Calculated properties

compound; space group; system; lab value; functional; result
ordered In0.5Ga0.5N; R-3m; -; -; PBEsol on HSE06 bands + SOC; "electron mobility at 300 K (mean over directions) 589.1 cm²/(V s); electron mobility at 300 K (in the basal plane) 583.3 cm²/(V s); electron mobility at 300 K (along c) 600.6 cm²/(V s); electron mobility at 300 K (along the stress) 600.6 cm²/(V s); electron mobility at 300 K (across the stress, on average) 583.3 cm²/(V s); hole mobility at 300 K (mean over directions) 73.16 cm²/(V s)"
CdZnS2; R3m; -; -; PBEsol on HSE06 bands + SOC; "electron mobility at 300 K (mean over directions) 406.4 cm²/(V s); electron mobility at 300 K (in the basal plane) 394.2 cm²/(V s); electron mobility at 300 K (along c) 430.8 cm²/(V s); hole mobility at 300 K (mean over directions) 36.47 cm²/(V s); hole mobility at 300 K (in the basal plane) 44.65 cm²/(V s); hole mobility at 300 K (along c) 20.12 cm²/(V s)"
GaAlN2; R3m; +1% uniaxial strain along [1-100]; "Al0.5Ga0.5N (alloy, P63mc): electron mobility = 74 cm²/(V s) (film, 4.4e+18 carriers per cm³, n-type, Si-In co-doped); Al0.5Ga0.5N (alloy, wurtzite, P63mc): hole mobility = 2.7 cm²/(V s) (film, 2.2e+17 carriers per cm³, p-type, Mg-doped, on AlN/sapphire template)"; PBEsol on HSE06 bands + SOC; "electron mobility at 300 K (mean over directions) 1366 cm²/(V s); electron mobility at 300 K (along the stress) 1385 cm²/(V s); electron mobility at 300 K (across the stress, on average) 1356 cm²/(V s); hole mobility at 300 K (mean over directions) 84.39 cm²/(V s); hole mobility at 300 K (along the stress) 51.64 cm²/(V s); hole mobility at 300 K (across the stress, on average) 100.8 cm²/(V s)"
zinc-blende ZnS; -; P = 9 GPa; "ZnS (cubic, F-43m) at ambient pressure: hole mobility = 0.001 m²/(V s) (298 K); ZnS (sphalerite, F-43m) at ambient pressure: electron mobility = 180 cm²/(V s) (298 K)"; PBEsol on HSE06 bands + SOC; "electron mobility at 300 K (mean over directions) 495.0 cm²/(V s); hole mobility at 300 K (mean over directions) 65.71 cm²/(V s)"
zinc-blende gallium antimonide; -; -2% equibiaxial strain in (001); "unstrained GaSb (cubic, F-43m): electron mobility = 4000 cm²/(V s) (300 K); unstrained GaSb (zinc blende, F-43m): hole mobility = 0.085 m²/(V s) (298 K)"; PBEsol on HSE06 bands + SOC; "electron mobility at 300 K (mean over directions) 2550 cm²/(V s); electron mobility at 300 K (in the strained plane, on average) 2570 cm²/(V s); electron mobility at 300 K (normal to the strained plane) 2509 cm²/(V s); hole mobility at 300 K (mean over directions) 3400 cm²/(V s); hole mobility at 300 K (in the strained plane, on average) 4140 cm²/(V s); hole mobility at 300 K (normal to the strained plane) 1919 cm²/(V s)"
BAlN2; R3m; -; -; PBEsol on HSE06 bands + SOC; "electron mobility at 300 K (mean over directions) 268.2 cm²/(V s); electron mobility at 300 K (in the basal plane) 218.8 cm²/(V s); electron mobility at 300 K (along c) 366.8 cm²/(V s); hole mobility at 300 K (mean over directions) 38.85 cm²/(V s); hole mobility at 300 K (in the basal plane) 52.67 cm²/(V s); hole mobility at 300 K (along c) 11.22 cm²/(V s)"
InGaAlN3; P3m1; -2.4% biaxial strain in the (0001) plane; -; PBEsol on HSE06 bands + SOC; "electron mobility at 300 K (mean over directions) 920.4 cm²/(V s); electron mobility at 300 K (in the strained plane, on average) 779.4 cm²/(V s); electron mobility at 300 K (normal to the strained plane) 1202 cm²/(V s); hole mobility at 300 K (mean over directions) 24.18 cm²/(V s); hole mobility at 300 K (in the strained plane, on average) 35.38 cm²/(V s); hole mobility at 300 K (normal to the strained plane) 1.801 cm²/(V s)"
GaCaSiH; P3m1; -; -; PBEsol on HSE06 bands + SOC; "electron mobility at 300 K (mean over directions) 292.0 cm²/(V s); electron mobility at 300 K (in the basal plane) 355.0 cm²/(V s); electron mobility at 300 K (along c) 165.9 cm²/(V s); hole mobility at 300 K (mean over directions) 414.3 cm²/(V s); hole mobility at 300 K (in the basal plane) 459.6 cm²/(V s); hole mobility at 300 K (along c) 323.8 cm²/(V s)"